First-principles data

DFT (r2SCAN) predicts that the (001) facet of triclinic Cd21NiSe22 (space group P-1, no. 2) (non-spin-polarized) has a surface formation energy of 0.38 J m⁻².
r2SCAN+rVV10 gives RbKTi4W10Bi2 (space group P4/nmm) an average volume per atom of 21.0 A^3/atom.
DFT (r2SCAN) gives Pd4Hg3Cd (space group I4/mmm) a ρ_calc of 13.65 g/cm³, a decomposition energy (negative if stable) of -2 meV atom⁻¹, a cohesive energy of 2.65 eV/atom and a density of states at the Fermi level of 0.24 per eV per atom.
DFT (r2SCAN) predicts that monoclinic CsGaTeS (space group Cc, no. 9) has an E_f of -1.05 eV/atom.
DFT (r2SCAN) predicts that BaLaMgWO5N (space group P1) has a total magnetic moment per atom of 0.00 μB per atom.
r2SCAN+rVV10 gives orthorhombic ordered In0.3Al0.7Sb (space group C222, no. 21) an average volume per atom of 30.7 A^3/atom.
DFT (r2SCAN) predicts that trigonal NaFe12Sb6 (space group P-31m, no. 162) has an average volume per atom of 17.2 A^3/atom.
DFT (PBEsol) gives monoclinic Y3GaTe2 (space group C2/m, no. 12) a calculated band gap Eg of 0.00 eV.
When BiVO4 (Pbcn) is measured, the density is 6.57 g/cm³ (pucherite, calculated from X-ray cell). DFT (r2SCAN) gives orthorhombic BiVO4 a ρ_calc of 6.74 g/cm³, a decomposition energy (negative if stable) of 8 meV atom⁻¹ and a cohesive energy of 5.16 eV/atom.
r2SCAN+rVV10 gives monoclinic Mg11CdZn12O24 (space group Pm, no. 6) an energy separation to the next conduction band at the CBM of 2.64 eV, a minimum energy spacing between the highest and second-highest valence bands near the band edge of 0.00 eV, a minimum eigenvalue of the hole effective-mass tensor of 2.32 m_e, a maximum eigenvalue of the hole effective-mass tensor of 11.83 m_e, an energy separation between the VBM and the opposite-spin valence band edge of 0.00 eV and an energy separation to the next band at the valence band maximum of 0.02 eV.
Measurements on GaS (hexagonal (lamellar), P63/mmc) find a density of 3.86 g/cm³. DFT (r2SCAN) predicts that GaS (space group R3m) has a ρ_calc of 3.75 g/cm³ and a cohesive energy of 3.67 eV/atom.
DFT (r2SCAN) gives the (001) facet of tetragonal BaSc2RuGe (space group P4/nmm, no. 129) a surface formation energy of 0.26 J m⁻².
r2SCAN+rVV10 predicts that Cs3Hf12N16 (space group R32) has an average volume per atom of 14.7 A^3/atom.
vdW-DF3-opt2 predicts that Sr6Pb12(OH)4S15Br2 (space group C2/m) has an average volume per atom of 24.2 A^3/atom.
DFT (r2SCAN) predicts that Gd4Cu2O (space group I4/mmm) has a ρ_calc of 8.26 g/cm³, a decomposition energy (negative if stable) of 87 meV atom⁻¹, a cohesive energy of 4.72 eV/atom and a density of states at the Fermi level of 0.85 per eV per atom.
r2SCAN+rVV10 gives orthorhombic ZnAs2O4 (space group Pnma, no. 62) a ⟨γ⟩_Wulff of 0.46 J m⁻², a surface area fraction of the dominant form on the equilibrium crystal shape of 43 %, a flatness of the Wulff polyhedron of 1.01, an elongation of the crystal's equilibrium form of 1.75, an equilibrium morphology sphericity of 0.88 and an E_f of a 5 nm nanoparticle of -1.335 eV/atom.
DFT (r2SCAN) gives K3WAsSe3 (space group Pnma) a G-modulus of 8 GPa and a tensile modulus of 20 GPa.
hybrid DFT (HSE06) gives orthorhombic ThTeSe (space group Pnma, no. 62) a calculated direct gap Eg^dir of 0.53 eV and a calculated E_gap with SO coupling of 0.24 eV.
DFT (r2SCAN) predicts that tetragonal Hf6Ru2Pd5Al16 (space group I4/mmm, no. 139) has an E_f of -0.74 eV/atom.
hybrid DFT (HSE06) predicts that triclinic BiTcO5 (space group P-1, no. 2) has a calculated band gap Eg of 2.69 eV.
hybrid DFT (HSE06) predicts that triclinic Sr7CuPd8F48 (space group P-1, no. 2) (remark: the magnetic order is undecided) has a maximum magnetic moment on an individual atom of 0.85 Bohr magnetons and a μ0M of 0.01 T.
DFT (r2SCAN) predicts that hexagonal NaNi2InTe2 (space group P6_3/mmc, no. 194) has an E_f of -0.40 eV/atom.
DFT (r2SCAN) gives tri-alpha-PbO2-type ZnTa2O6 a ρ_calc of 8.50 g/cm³, a decomposition energy (negative if stable) of 21 meV atom⁻¹ and a cohesive energy of 6.60 eV/atom.
DFT (r2SCAN) predicts that rhombohedral Sr2N (space group R-3m, no. 166) has a total magnetic moment per atom of 0.00 μB per atom.